Computed values

When NiAs-type SnPt is calculated with r²SCAN, the stiffness matrix element C11 is 188 GPa, the stiffness matrix element C12 is 136 GPa, the stiffness matrix element C13 is 91.3 GPa, the stiffness matrix element C33 is 311 GPa and the stiffness matrix element C44 is 62.0 GPa. When monoclinic PtGeO4 [P2/m] is calculated with r²SCAN, the stiffness matrix element C44 is 150 GPa, the stiffness matrix element C55 is 251 GPa, the stiffness matrix element C66 is 137 GPa, the stiffness matrix element C15 is -45.8 GPa, the stiffness matrix element C25 is 63.1 GPa and the stiffness matrix element C35 is -35.7 GPa. When tetragonal SnPd14Cr [P4/mmm] is calculated with r²SCAN, the stiffness matrix element C11 is 256 GPa, the stiffness matrix element C12 is 110 GPa, the stiffness matrix element C13 is 162 GPa, the stiffness matrix element C33 is 208 GPa, the stiffness matrix element C44 is 74.7 GPa and the stiffness matrix element C66 is 25.2 GPa. When C4H12O10Sr [P-1] is calculated with r2SCAN+rVV10, the stiffness matrix element C45 is -2.6 GPa, the stiffness matrix element C46 is 4.8 GPa and the stiffness matrix element C56 is -3.3 GPa. When orthorhombic Sn4Cu2SrBa [Amm2] is calculated with r²SCAN, the stiffness matrix element C44 is 30.3 GPa, the stiffness matrix element C55 is 41.8 GPa and the stiffness matrix element C66 is 33.8 GPa. We ran r²SCAN on monoclinic zinc pyroarsenate [C2/c] and found that its stiffness matrix element C46 is -5.0 GPa. We ran r²SCAN on rhombohedral InSc2S [R-3m] and found that its stiffness matrix element C11 is 140 GPa, its stiffness matrix element C12 is 34.4 GPa, its stiffness matrix element C13 is 62.5 GPa, its stiffness matrix element C33 is 137 GPa, its stiffness matrix element C44 is 58.3 GPa and its stiffness matrix element C14 is 25.3 GPa. When rhombohedral ZnPt2NiSc4 [R-3m] is calculated with r²SCAN, the stiffness matrix element C11 is 189 GPa, the stiffness matrix element C12 is 98.4 GPa, the stiffness matrix element C13 is 87.8 GPa, the stiffness matrix element C33 is 196 GPa, the stiffness matrix element C44 is 30.7 GPa and the stiffness matrix element C14 is -13.0 GPa.